A carbon-on-oxygen substitution (C_O) in ordered Hf0.5Zr0.5O2 (Pc, No. 7) (polar orthorhombic phase, Hf and Zr in alternate (001) planes, charge +2, at a 4-fold site of O, C1 symmetry, local vibrational mode: the 2nd highest of 2, an asymmetric O-C-Zr stretch) was studied in DFT (r2SCAN) (remark: its lab check passed, but had no case like this), where its harmonic isotopic shift Δν relative to ¹²C on ¹³C labeling of the defect's C atom equals -24.9 cm^-1 and its harmonic wavenumber shift Δν for ¹⁸O-for-¹⁶O substitution at one oxygen atom 1.50 Å from the defect's carbon equals -7.4 cm^-1.
Nitrogen at an interstitial site (N_i) in rutile titanium dioxide (P42/mnm, No. 136) was studied in hybrid DFT (HSE06), where its distance between N and its nearest neighbor O in the +3 charge state equals 1.23 angstrom, its distance between N and its nearest neighbor O in the -1 charge state equals 1.40 angstrom and its distance between N and its nearest neighbor Ti in the -3 charge state equals 1.97 angstrom.
a free pair of neutral copper and barium atoms (lowest electronic state found, head-on collision, by centre-of-mass energy) was studied in scalar-relativistic CCSD(T) (remark: not checked against measurements), where its r_min at 1 eV equals 2.058 angstrom, its r_min at 300 eV equals 0.876 angstrom, its r_min at 1000 eV equals 0.644 angstrom and its r_min at 3000 eV equals 0.4594 angstrom.
Within DFT (r2SCAN), tetragonal (P42/nmc) HfO2 with Al on 6.25% of the cation sites and compensating vacancies on 1.56% of the O sites (clamped to the polar phase's (001) plane at 0% biaxial strain, in its own lowest orientation, one quasi-random Hf30Al2O63 cell) (remark: not checked against measurements; the tetragonal cell is distorted, and is tetragonal only on average) is found to have a shortest cell edge in the pseudocubic setting of 5.010 angstrom, an intermediate pseudocubic lattice parameter of 5.064 angstrom and a longest pseudocubic lattice parameter of 5.244 angstrom.
Within harmonic transition-state theory on optB88-vdW//rev-vdW-DF2, the reaction TiCl4* → TiCl3* + Cl* on Al-terminated γ-TiAl(110) (remark: the same calculation in rev-vdW-DF2 missed its lab check on barriers) is found to have a lg(k_fwd/s⁻¹) at 200 °C of 7.4, a lg(k_fwd/s⁻¹) at 300 °C of 8.5, a lg(k_fwd/s⁻¹) at 400 °C of 9.2, a log10 of the site-normalized backward rate constant in s⁻¹ at unit coverages, 300 °C of 11.6 and a log10 of the reaction probability per incident gas molecule at 300 °C of 0.0.
Within r2SCAN + Boltzmann transport, D513 Ni2Al3(11-20) with one adsorbed C atom per cell (135 Å² surface cell) (remark: this method missed its lab check on pure metals) is found to have a drift-momentum loss fraction 1 − p on electron scattering (specular = 0) of 0.538, a current-direction-averaged slope of film resistivity versus inverse thickness per surface, thick-film limit of 16.38 μΩ cm nm, a thickness-normalized surface resistivity contribution, Δρ·t per surface, thick film, [0001] current direction of 19.09 μΩ cm nm, a thickness-normalized surface resistivity contribution, Δρ·t per surface, thick film, [1-100] current direction of 13.65 μΩ cm nm, a diffuse scattering cross-section per defect, σ_diff of 61.4 Å² and a rise in ρd above the clean-surface value, normalised to one defect per nm² of 18.66 μΩ cm nm.
Si2* → 2 Si* on Al/Sc-terminated Al3Sc(111) was studied in rev-vdW-DF2 (remark: this method missed its lab check; the saddle has no imaginary mode on a rigid slab; the barrier may be too low, as DFT didn't follow the whole path), where its intrinsic activation energy of the surface step, from the adsorbed reactant equals 0.15 eV.
Within optB88-vdW//rev-vdW-DF2, OH adsorbed on Mo(110) already carrying 8.9 Cl adatoms per square nanometre (1.12 nm² cell) (remark: the same calculation in rev-vdW-DF2 missed its lab check on clean surfaces; the layer rearranges into a higher form than its reference, and a lower one may exist) is found to have a formation energy ΔE_f with respect to gaseous H2O and H2 of -0.74 eV and an E_ads − E_ads(clean surface), positive if weaker of 0.72 eV.
Within r2SCAN on HSE06 geometries, a substitutional chlorine dopant (Cl_C) in cubic diamond (carbon) (charge +1, spin 1, about C2v symmetry, nucleus: C with 4 C at 1.48 to 1.56 Å, 1.48 Å from the atom with the most spin, mean of 4 alike) is found to have a ∫(ρ↑ − ρ↓) dV over the atom's Voronoi cell of -0.008 electrons.
Within HSE06 ΔSCF on r2SCAN geometries, the hydrogen–nitrogen complex (H_i–N_i) in monoclinic hafnium oxide (charge 0, atom: Hf with 7 O at 2.11 to 2.25 Å and 1 N at 2.20 Å, 2.2 Å from the defect) (remark: such values missed their lab check, which had only other elements; the frozen core may make Hf's shifts 10 to 20% too large) is found to have a Hf 4f BE shift vs. pristine crystal of 0.02 eV.
Within detailed balance with unit sticking on r2SCAN+rVV10//rev-vdW-DF2, IrF4 adsorbed on Al/Ir-terminated IrAl(110) (remark: the same calculation in rev-vdW-DF2 missed its lab check on binding energies) is found to have a desorption rate constant at 200 °C, log10(k/s⁻¹) of -35.4, a desorption rate constant at 300 °C, log10(k/s⁻¹) of -26.1 and a desorption rate constant at 400 °C, log10(k/s⁻¹) of -19.6.
NH2 adsorbed on Al-terminated RuAl(100) was studied in RPBE//rev-vdW-DF2 (remark: the same calculation in rev-vdW-DF2 missed its lab check), where its formation energy ΔE_f with respect to gaseous NH3 and H2 equals -0.75 eV.
the reaction Ni(Cp)* → Ni* + (Cp)* on Ni-terminated δ-Ni2Si(100) (axes b < a < c) was studied in RPBE//rev-vdW-DF2 (remark: the saddle has no imaginary mode on a rigid slab), where its intrinsic activation energy of the surface step, from the adsorbed reactant equals 0.54 eV.
Within r2SCAN + Boltzmann transport with a constant relaxation time, GaMgY (P-62m, No. 189) (r2SCAN structure) (remark: this method missed its lab check on Hall coefficients for a constant mean free path; the mean Hall coefficient's sign depends on the scattering that is assumed; so anisotropic that a polycrystal's value can lie far from the mean) is found to have a weak-field ordinary Hall coefficient at 295 K with the magnetic field along the a axis of -33.1 ×10⁻¹⁰ m³/C, a low-field ordinary Hall coeff. (295 K, B ∥ c, n-type negative) of 230 ×10⁻¹⁰ m³/C and an ordinary ⟨R_H⟩ (295 K, B → 0, orientation average) of 54.7 ×10⁻¹⁰ m³/C.
Within B2GP-PLYP-D3(BJ)//ωB97X-D3(BJ), the gas-phase dissociative ionization e⁻ + Mo(EtCp)2H2 → Mo(EtCp)2H⁺ + H + 2 e⁻ (remark: not checked against measurements; a ground state's spin is unsure) is found to have a thermodynamic threshold energy at 0 K of 8.75 eV.
HfCp(NMe2)3 adsorbed on amorphous InGaZnO4 with 6.9 OH per nm² (coverage 0.86 per nm², intact) was studied in ωB97M-V//r2SCAN+rVV10 (remark: not checked against measurements; one small patch, and a learned potential made the glass; the surface is metastable, as it has a lower form), where its adsorption energy E_ads (negative = exothermic) equals -2.63 eV.
Within a collision-limit estimate on ωB97M(2)//PBE0-D3(BJ), the gas-phase reaction In(OAc) → In + OAc (remark: not checked against measurements; spin-orbit coupling is treated only roughly) is found to have a log10(k∞,max/s⁻¹) at 200 °C of -31.0, a log10(k∞,max/s⁻¹) at 300 °C of -22.8 and a log10(k∞,max/s⁻¹) at 400 °C of -17.0.
Si–vacancy pair on the Ru sublattice in Ru2Si (Pnma, No. 62) was studied in PBEsol + transition-state theory with r2SCAN vibrations (remark: the same calculation in r2SCAN missed its lab check on diffusion in compounds; a lower path may exist), where its log₁₀ of the defect's own diffusivity parallel to b (cm²/s, not multiplied by defect concentration) at 300 °C equals -16.0.
Within ωB97M-V//ωB97X-D3(BJ), the breakup of the free diatomic anion NbBr⁻ into Nb⁻ and a neutral bromine atom (remark: not checked against measurements; includes a large, rough spin-orbit shift; a ground state's spin is unsure; an atom's spin-orbit lowering may be too small) is found to have a D(0 K) of 4.24 eV.
An O atom (bonded to 4 Hf at 2.06 to 2.30 Å; 5.9 Å into the amorphous HfO2 from the interface) in a stack of single-layer MoS2 with an amorphous HfO2 overlayer was studied in r2SCAN ΔSCF on HSE06+D3(BJ) geometries (remark: atoms' shifts narrowly missed their lab check; one small model of the interface), where its O 1s chemical shift from the average binding energy in the bulk-like region of the amorphous HfO2 equals 0.29 eV.
A Ga atom (neighbours O at 1.82, 1.85, 1.89 and 2.02 Å; nearest metal Ga at 2.80 Å; 2.25 Å from the defect) at an O vacancy (charge +2; the missing O was bonded to 2 Ga and 1 Zn; nearest metals Zn at 2.2 Å, Ga at 2.3 Å, Ga at 2.6 Å, Zn at 3.3 Å and Zn at 3.5 Å) in a-In–Ga–Zn–O with cation ratio In:Ga:Zn = 1:2:1 was studied in LAK ΔSCF on r2SCAN geometries (remark: not checked against measurements; a learned potential made the glass; without the cell's charged background, about 0.2 eV higher per unit of positive charge), where its XPS chemical shift ΔE_b of the Ga 2p level relative to its mean in the defect-free film equals 1.13 eV.
OH* → H* + O* on O-precovered Rh(111) (9.9 O atoms/nm²) (1.01 nm² cell) was studied in RPBE//rev-vdW-DF2 (remark: the layer rearranges into a higher form than its reference, and a lower one may exist; the search may have missed a lower arrangement of the layer), where its intrinsic activation energy of the surface step, from the adsorbed reactant equals 1.46 eV and its difference in gas-referenced transition-state energy between the covered and clean surfaces (covered − clean) equals 1.37 eV.
Within HSE06 on r2SCAN geometries, an O vacancy (charge +1) in amorphous indium gallium oxide with an atomic In:Ga ratio of 1:2 (remark: not checked against measurements; a learned potential made the glass; such forms are almost never the stable ones; some sites may ionize in a larger cell) is found to have a site-averaged root-mean-square width of the overall ESR hyperfine envelope from In, Ga and H nuclei (25 sites) of 182.3 mT, a σ of the entire EPR pattern (In, Ga and H hfs), min of 25 sites of 55.4 mT, a SD of the complete ESR hyperfine pattern from In, Ga and H (maximum of 25 sites) of 670.2 mT and a 1σ variation in the total rms hyperfine broadening of the ESR spectrum by In, Ga and H nuclei over 25 sites of 154.1 mT.
Within LAK on r2SCAN geometries, an O atom (bonded to 1 In and 2 Ga at 1.84 to 2.24 Å) in a-In–Ga–Zn–O with cation ratio In:Ga:Zn = 1:3:2 (defect-free, quenched sample 2) (remark: such values missed their lab check; a learned potential made the glass) is found to have a NQCC C_Q for ¹⁷O of 5.64 MHz.